{"formula": "Hg2Se3Zn", "sg": "P3m1", "case": "at 8 GPa", "xc": "DFT (LDA)", "mean atomic volume [Å³ per atom]": 23.1}
{"formula": "Mo2V5", "sg": "I4/mmm", "case": "at 10 GPa", "xc": "DFT-PBEsol", "calculated Eg [eV]": 0.00}
{"formula": "NaLiBe2Sb2", "sg": "P-3m1", "xc": "DFT-HSE06", "calculated Eg [eV]": 1.39}
{"formula": "TiVCo2Bi2", "sg": "P-4m2", "xc": "DFT-PBEsol", "calculated Eg [eV]": 0.00}